First-principles data

EAM (force field) gives the (111) face of W (Im3̄m) (3.6-Å-thick slab) a surface energy of 2.95 J/m². In the lab, W (Im-3m) shows a mean surface energy of 2.9 J/m² (crystal-vapor).
SevenNet-l3i5 (machine-learned potential) gives the (110) face of C11b Cr₂Al (I4/mmm) (8.3-Å-thick slab) a surface energy of 2.73 J/m².
RPBE predicts that the (110) face of RhCuAl₂ (P4/mmm) (6.3-Å-thick slab) (remark: doubtful: it includes the strain energy of another functional's geometry) has a surface energy of 1.34 J/m².
PET-OMAD-S (machine-learned potential) predicts that the (100) face of CaBe₂Ge₂ (P4/nmm) (12.1-Å-thick slab) has a surface energy of 0.97 J/m².
PBEsol gives the (110) face of cubic BAs (6.7-Å-thick slab) a surface energy of 1.68 J/m².
LDA gives the (010) face of K₂NaAlAs₂ (Ibam) (22.7-Å-thick slab) (remark: doubtful: it includes the strain energy of another functional's geometry) a surface energy of 0.24 J/m².
r²SCAN gives the (112̄0) face of InGaBAs₃ (P3m1) (3.9-Å-thick slab) (remark: doubtful: it includes the strain energy of another functional's geometry) a surface energy of 0.30 J/m².
PBE gives the (110) face of Heusler TiCo₂Mn (Fm3̄m) (6.2-Å-thick slab) (remark: doubtful) a surface energy of 2.24 J/m².
LDA predicts that the (010) face of YGaAl₂N₄ (C2/m) (7.7-Å-thick slab) (remark: doubtful: it includes the strain energy of another functional's geometry) has a surface energy of 2.53 J/m².
PET-MAD-S 1.6 (machine-learned potential) predicts that the (112̄0) face of ZrTiCS (R3m) (5.0-Å-thick slab) has a surface energy of 2.26 J/m².
SevenNet-l3i5 (machine-learned potential) gives the (110) surface of Ba2YTaO6 (Fm-3m) (11.9 Å film) a surface energy of 1.20 J/m².
PBE gives the (112̄0) face of Ni₂AuIn₂ (P3m1) (6.4-Å-thick slab) (remark: doubtful: it includes the strain energy of another functional's geometry) a surface energy of 1.13 J/m².
PBEsol gives the (001) face of NaSbO₂ (C2/c) (10.9-Å-thick slab) a surface energy of 0.47 J/m².
MACE-MPA-0 (machine-learned potential) gives the (001) face of ZrNb₂CN₂ (I4/mmm) (20.0-Å-thick slab) a surface energy of 0.85 J/m².
PBE+D3(BJ) predicts that the (112̄0) face of CuInSe₂ (P3m1) (8.1-Å-thick slab) (remark: doubtful: it includes the strain energy of another functional's geometry) has a surface energy of 0.47 J/m².
PBE gives the (110) face of YInN₂ (P4/mmm) (4.8-Å-thick slab) (remark: doubtful: it includes the strain energy of another functional's geometry) a surface energy of 0.71 J/m².